Simulation summary

1. silicon, F-Au pair (Fᵢ–Au_Si), charge +1, spin 1/2, about Cs symmetry, nucleus: Si with 4 Si at 2.34 to 2.36 Å, 5.79 Å from the atom with the most spin: r²SCAN on HSE06 geometries (remark: the isotropic part lacks core polarization) A_iso(²⁹Si) -13.9 MHz, silicon-29 dipolar hyperfine coupling constant (A∥ − A_iso)/2 -2.02 MHz